Computed values

Task: estimate the PET-OMat-S (machine-learned potential) result for cubic Ti5Rh3 (Im-3m) (remark: without LO-TO splitting).
Answer: highest phonon wavenumber at q = 0 (without LO–TO splitting) 267 cm^-1